Simulation summary

[r²SCAN] monoclinic Ce₂Ac₃UN₆ (C2/m): ΔEf = -1.50 eV/atom
[r²SCAN] BaPd2Zn2 (I4/mmm): ΔEf = -0.53 eV/atom